Computed values

DFT-LDA gives scandium yttrium indium oxide (ScY2InO6) (R3) (remark: doubtful) a direction-averaged hole mass mh (harmonic mean) of 2.754 m_e.